Simulation summary

At the HSE level, a neutral O vacancy in Ga4ZrO8 (C2/m) shows a M_tot(with vacancy) − M_tot(pristine) of 0.00 μ_B.

At the r²SCAN level, an orthorhombic PdGe2(110) slab (Pnnm) shows an E_vac − EF of 4.44 eV.